We ran RPBE ΔSCF on r2SCAN+rVV10 geometries on a Si atom (bonded to 2 H and 2 N) of intact adsorbed SiH2(NHtBu)2 on Ru(0001), with a quarter layer of O in hcp hollows (2×2) (coverage 0.57 per nm²) (remark: not checked against measurements; at best metastable, as a reacted form is lower) and found that its core-level Si 2p3/2 binding-energy shift (relative to Si bonded to 2 H and 2 N in gaseous SiH2(NHtBu)2, after adding the adsorbate-free surface's work function) is -0.40 eV.
We ran HSE06 on r2SCAN geometries on an O atom (bonded to 2 Ga and 1 Zn at 1.84 to 2.01 Å) in amorphous Ga-Zn mixed oxide with a molar Ga-to-Zn ratio of 5:1 (quenched sample no. 5, free of defects) (remark: such values missed their lab check; a learned potential made the glass) and found that its quadrupole coupling C_Q of ¹⁷O is 5.70 MHz.
When gaseous Si(CH3)3(OC(CH3)(O)) is calculated with ωB97X-D3(BJ), the dipole moment is 1.81 D.
When gaseous NH (name: imidogen) is calculated with binary-encounter-Bethe (BEB) theory on G0W0 levels//ωB97X-D3(BJ) (remark: this method missed its lab check), the peak total electron-impact ionization cross section is 2.15 Å².
We ran RPBE on r2SCAN geometries on K on Si's site in NbSi2 (P6222) (rich limits set by the pure elements or spontaneous vacancies, ignoring other compounds) (remark: not checked against measurements) and found that its solution energy (Nb-rich, K from bulk K) is 5.67 eV and its solution energy (Si-rich, K from bulk K) is 6.46 eV.
When the band of the Si-H stretch of SiH2 bonded to N and O (the higher in wavenumber of 2 such; one mode per cell) at the reacting site before the step O-H* + O-SiH2(NHtBu)* → (O)2SiH2* + tBuNH2 (earlier: SiH2(NHtBu)2 binds at O-H and loses NHtBu as tBuNH2) on a-InGaZnO4 surface at a coverage of 6.9 OH/nm² (1.2 nm² per periodic cell) is calculated with GGA-PBEsol (remark: not checked against measurements; one small patch, and a learned potential made the glass), the infrared intensity (per cell, field normal to the surface) is 24 km/mol.
When the gas-phase protolysis SiH(CH3)3 + HBr → SiBr(CH3)3 + H2 is calculated with transition-state theory with Eckart tunneling on ωB97M-V//ωB97X-D3(BJ) (remark: this method missed its lab check on rates), the log10 of the rate constant in cm³ molecule⁻¹ s⁻¹ (100 °C, high-pressure limit) is -29.8, the log10 of the rate constant in cm³ molecule⁻¹ s⁻¹ (200 °C, high-pressure limit) is -26.2, the log10 of the rate constant in cm³ molecule⁻¹ s⁻¹ (300 °C, high-pressure limit) is -23.8 and the log10 of the rate constant in cm³ molecule⁻¹ s⁻¹ (400 °C, high-pressure limit) is -22.1.
We ran LAK ΔSCF on r2SCAN geometries on the O atom (of those within 4 Å) whose 1s level changes most at an O vacancy holding one H (charge -1; with two electrons trapped on metals) in amorphous In-Ga-Zn oxide (In:Ga:Zn = 1:3:2) (remark: not checked against measurements; a learned potential made the glass; without the cell's charged background, about 0.2 eV higher per unit of positive charge; some sites may ionize in a larger cell; some sites aren't minima in HSE06; some sites include a lasting rearrangement of the glass; most sites are probably less stable than at charge +1) and found that its core-level O 1s binding-energy shift (relative to its element's mean in the defect-free film, mean over 26 sites) is -0.42 eV, its core-level O 1s binding-energy shift (relative to its element's mean in the defect-free film, lowest of 26 sites) is -1.19 eV, its core-level O 1s binding-energy shift (relative to its element's mean in the defect-free film, highest of 26 sites) is 0.41 eV, its core-level O 1s binding-energy shift (relative to its element's mean in the defect-free film, mean over the 7 sites where it's bonded to 2 Ga and 1 Zn) is -0.24 eV, its core-level O 1s binding-energy shift (relative to its element's mean in the defect-free film, mean over the 3 sites where it's bonded to 1 Ga and 2 Zn) is -0.68 eV and its core-level O 1s binding-energy shift (relative to its element's mean in the defect-free film, mean over the 3 sites where it's bonded to 1 In and 2 Ga) is -0.30 eV.
When an O atom (of a hydroxyl; neighbours Ga at 1.96 Å (which has 5 O), In at 2.26 Å (6 O), In at 2.26 Å (6 O); H at 1.004 Å; 1.0 Å from the defect) at interstitial H (charge +1; as a hydroxyl; nearest metals Ga at 2.5 Å, Ga at 2.5 Å, Zn at 2.6 Å, In at 2.7 Å and In at 2.7 Å) in a-InGaZnO (In:Ga:Zn = 2:1:2) (broadening width 1 eV, energies corrected to reproduce the experimental peak in ZnO) is calculated with r2SCAN with a full core hole (remark: such values missed their lab check; a learned potential made the glass; includes a lasting rearrangement of the glass), the onset of the O K-edge absorption (where the cross-section reaches 0.25 Mb) is 533.59 eV, the centroid of the O K-edge absorption (over 528 to 548 eV) is 539.57 eV, the peak energy of the O K-edge absorption (1st of 2 peaks) is 535.2 eV and the peak energy of the O K-edge absorption (2nd of 2 peaks) is 539.4 eV.
When a Cl atom (bonded to Si of the surface) of reacted ClF3 (split into Cl (on Si), 2 × F (on Si) and Cl2FSi (with Cl2Si from the slab, with no bond to the surface)) on Cl–Si(111) (one Si–Cl bond per top-layer atom) (adsorption density 0.87 nm⁻²) is calculated with HSE06 ΔSCF on r2SCAN+rVV10 geometries (remark: not checked against measurements; other products may be lower), the core-level Cl 2p3/2 binding-energy shift (relative to Cl bonded to 3 F in gaseous ClF3) is -8.67 eV.
When the band of the rock of CH3 bonded to S (2 modes per cell) at the reacting site after the step OH* + MeSO3H → O3SMe* + H2O on hydroxylated monoclinic HfO2(-111), with 2.3 terminal OH and 2.3 bridging OH per nm² (1.3 nm² cell) is calculated with GGA-PBEsol (remark: not checked against measurements; the product may have lower forms; rough, from few k-points), the infrared intensity (per cell, summed over both in-plane directions) is 3.2 km/mol.
We ran GGA-PBEsol on the band of the antisymmetric Co-O stretch of O bonded to three Co and Mo (one mode per cell) at the reacting site after the step MoOCl4 → MoOCl3* + Cl* on bare (0001)-oriented Co (0.8 nm² per periodic cell) (remark: not checked against measurements; the product may have lower forms) and found that its infrared intensity (per cell, field normal to the surface) is 0.0 km/mol.
We ran TASK on r2SCAN geometries on the F-43m phase of SiGe with Cd-for-Si substitution at 6.25% of the Si positions (doping level 1.5×10²¹ cm⁻³) (chemically ordered alloy, periodic neutral impurities, r2SCAN lattice of the undoped host, spin-orbit coupling neglected) (remark: not checked against measurements) and found that its energy of the conduction valley at L relative to the band edge (undoped host) is 0.541 eV.
When a B-on-Ge substitution (B_{Ge}) in Ge4SeS3 (P-1, no. 2) (ordered alloy, Wyckoff 2i, site coordination 2 S + 1 Se, d_avg = 2.47 Å) is calculated with G0W0@r2SCAN + r2SCAN+rVV10 relaxation energies (remark: a lower state may be missing; not converged with the cell's size; not checked against measurements), the transition level above valence band (+1/-1) is 1.20 eV.
We ran r2SCAN+rVV10 on Cl-substituted rutile GeO2(110) (initially bare, 1.9 O/nm² replaced, 2 Cl per O) (1.07 nm² slab cell) (remark: sensitive to the slab's thickness) and found that its shift of the vacuum level from the unmodified surface (against the potential deep in the slab) is 0.05 eV.
We ran rev-vdW-DF2 on the reaction Mo(N(CH3)2)2* → Mo(CH3NCH2)(N(CH3)2)* + H* on Mo/Si-terminated tetragonal MoSi2(110) (remark: the barrier may be too low, as DFT didn't follow the whole path) and found that its C-H distance in the transition state (breaking bond) is 1.63 Å, its magnitude of the transition state's imaginary frequency (rigid slab) is 821 cm-1, its net Bader charge on the adsorbate in the transition state is -0.44 e and its zero-point correction to the forward barrier is -0.12 eV.
We ran RPBE-D3(0) on r2SCAN+rVV10 geometries on one Cl atom on free-standing graphene with a single C vacancy whose 3 rim atoms are replaced by N (remark: r2SCAN+rVV10 missed the one such barrier measured; bonds of the sheet break open; the atom probably desorbs more easily than it passes; partly strain, at r2SCAN+rVV10's lattice constant) and found that its barrier to pass through the sheet from where it lands is 5.51 eV.
We ran optB88-vdW on rev-vdW-DF2 geometries on an ordered monolayer of the carboxylic acid C11H5F17O2 (R-COOH → RCOO* + H*, R = 1H,1H,2H,2H-perfluorodecyl, H* on a surface anion) on unpassivated (10-10) face of wurtzite ZnO (remark: not checked against measurements; a small difference, which magnifies errors) and found that its reaction energy per added molecule (on going from 1.99 to 2.39 per nm², negative if favourable) is -3.8 eV and its reaction energy per added molecule (on going from 2.39 to 2.98 per nm², negative if favourable) is -3.6 eV.
When an As atom (bonded to 1 Si at 2.52 Å, 1 Ga at 2.59 Å and 2 In at 2.63 to 2.67 Å; bonded to the added Si; 1.9 Å into the In0.5Ga0.5As from the interface) at a Ga dangling bond (backed by two As and one O) with Si in place of the Ga (charge +1; spin moment 1 μB; 0.5 Å into the In0.5Ga0.5As from the interface) in a stack of Al2O3 on In0.5Ga0.5As(001) with cation termination is calculated with PBEsol ΔSCF on HSE06 geometries (remark: atoms' shifts narrowly missed their lab check; one small model of the interface; the alloy is an ordered stand-in; the mean of any spin-split line; the defect has rebonded away from its first site), the core-level As 3d binding-energy shift (relative to the mean line inside the In0.5Ga0.5As without the defect) is 0.47 eV.
When Na in solid solution in zirconium boride (P6/mmm, no. 191) (chemical potentials bounded by the elemental phases or spontaneous vacancy formation, competing compounds not considered) is calculated with PBEsol on r2SCAN geometries (remark: the same calculation in r2SCAN missed its lab check; may not be converged with the cell's size; this route is in doubt), the equilibrium activation energy of diffusion by Zr vacancies, from its most stable site (Zr-rich) is 11.22 eV and the equilibrium activation energy of diffusion by Zr vacancies, from its most stable site (B-rich) is 7.97 eV.
When a Hf atom (bonded to 4 F, and to 2 O of the surface) of intact adsorbed HfF4 on amorphous SiO2 bearing 4.1 fluorine atoms per square nanometer (adsorption density 0.69 nm⁻²) is calculated with r2SCAN+rVV10 (remark: one small patch, and a learned potential made the glass; the surface is metastable, as it has a lower form), the shortest bond length Hf-F is 1.89 Å, the longest bond length Hf-F is 1.93 Å, the shortest bond length Hf-O (to the surface) is 2.53 Å, the longest bond length Hf-O (to the surface) is 2.59 Å and the height above the adsorbate-free surface's top heavy atom is -0.1 Å.
We ran r2SCAN molecular dynamics on one impact of a neutral 35 eV Ar atom on GaN(0001), with three Cl for every four top Ga atoms (incident along the normal, on a line that passes 1.42 Å from Cl 1.8 Å above the top and 0.16 Å from Ga 0.1 Å below the top, slab at 0 K) (remark: the total energy wasn't well conserved; one trajectory, not a mean) and found that its kinetic energy of the atoms that stay (at the run's end, after 352 fs) is 8.54 eV, its gain in potential energy (at the run's end, after 352 fs) is 15.00 eV and its energy carried off by the damping that stands for the surrounding solid (at the run's end, after 352 fs) is 6.22 eV.
We ran r2SCAN-D4//ωB97X-D3(BJ) on the gas-phase reaction Ta(NH2)Br4 + NH3 → Ta(NH2)2Br3 + HBr (remark: the same calculation in ωB97M-V missed its lab check on activation energies) and found that its transition-state enthalpy at 298 K (relative to the separated reactants, singlet path, step 1 of 2) is 18.0 kJ/mol.
When Ag diffusing by the vacancy mechanism in niobium trialuminide (I4/mmm, no. 139) (Al-substitutional, in a pair with V_Al, rich limits at Δμ_i = 0 or zero vacancy formation energy, whichever is reached first, without other compounds) is calculated with RPBE on r2SCAN geometries (remark: the same calculation in r2SCAN missed its lab check; diffusion in real samples may be far faster), the activation energy of diffusion with equilibrium vacancies (Nb-rich) is 3.00 eV and the activation energy of diffusion with equilibrium vacancies (Al-rich) is 3.56 eV.
When a shorted capacitor of polar (Pca21) Hf0.5Zr0.5O2 (111) between Rh(111) electrodes (6 cation planes thick, ordered alloy, fcc Rh strained to fit the film, abrupt single-domain model, polarization counted from cubic fluorite, with 1/2 O removed for each outermost cation at its top interface, polarized away from the top interface) is calculated with r2SCAN+rVV10 (remark: not checked against measurements; includes any change in the interface's reconstruction), the energy change from the stoichiometric interface (relative to O2 at 0 K, uncorrected) is 3.49 eV per O removed.
We ran HSE06-D3(BJ) on r2SCAN+rVV10 geometries on a bilayer of GaSe-type Ga2SSe (Se-Ga-Ga-S from the bottom) on GaS in AbbA BaaB stacking (sites labeled bottom to top, uppercase for anions and lowercase for cations, strained to the same lattice parameter) (remark: not checked against measurements) and found that its electrostatic potential step (vacuum above minus below) is -207.9 mV.
We ran HSE06 (relaxed in HSE06) on an O vacancy holding one H in amorphous In-Sn oxide (In:Sn = 1:1) (remark: a learned potential made the glass; not checked against measurements) and found that its standard deviation over sites of the lowest single-hop barrier (charge +1, from H on metal to a hydroxyl) is 0.18 eV.
We ran r2SCAN meta-GGA on an O atom (bonded to 3 In and 1 Zn at 2.09 to 2.48 Å) in a-InGaZnO (In:Ga:Zn = 4:1:1) (quenched sample no. 5, free of defects) (remark: such values missed their lab check; a learned potential made the glass) and found that its quadrupole coupling C_Q of ¹⁷O is -3.13 MHz and its field-gradient asymmetry η is 0.51.
When Al(CH3CH(CH2)CH3)2(hfac) adsorbed on Al/Cu-terminated θ-CuAl2(101) (hfac: hexafluoroacetylacetonate) is calculated with r2SCAN+rVV10//rev-vdW-DF2 (remark: the same calculation in rev-vdW-DF2 missed its lab check; the surface itself rearranges), the adsorption energy (negative if bound) is -2.12 eV and the formation energy (against Al(s), CH4(g), H2O(g), HF(g) and H2(g)) is 12.25 eV.
When a free-standing (111) film of 6 cation layers cut from monoclinic (P21/c) ZrO2 (bare, doped with 1 Ti for Zr per 49 Å² cell, dopants in the outermost cation layer) is calculated with one-shot HSE06 on r2SCAN+rVV10 orbitals and geometries (remark: not checked against measurements), the solution energy (taking up rutile TiO2 and giving off monoclinic ZrO2) is 0.023 eV per Ti.
When C2H2* → 2 CH* over Al–Co-terminated CoAl(110) bearing 4.4 CO per nm² (slab cell with a surface area of 0.91 nm²) is calculated with harmonic transition-state theory on RPBE//rev-vdW-DF2, the log10 of the forward rate constant in s⁻¹ (200 °C) is -6.9, the log10 of the forward rate constant in s⁻¹ (300 °C) is -3.4, the log10 of the forward rate constant in s⁻¹ (400 °C) is -0.9 and the log10 of the backward rate constant in s⁻¹ (300 °C, per site at unit coverages) is 2.5.
When an In atom (bonded to 5 O; 3.85 Å from the defect) at an O vacancy with one H 2.7 Å away (charge -1; as H on metal; the missing O was bonded to 2 In and 1 Ga; the metals nearest to the vacant site are In at 1.5 Å, Ga at 1.7 Å, In at 2.9 Å, Zn at 3.2 Å and In at 3.3 Å) in a-InGaZnO (In:Ga:Zn = 3:1:1) is calculated with LAK on r2SCAN geometries (remark: such values missed their lab check, which had only other elements; a learned potential made the glass; metals trap two of the electrons, and in HSE06 such forms are almost never as stable as charge +1; includes a lasting rearrangement of the glass), the quadrupole coupling C_Q of ¹¹⁵In is 317 MHz.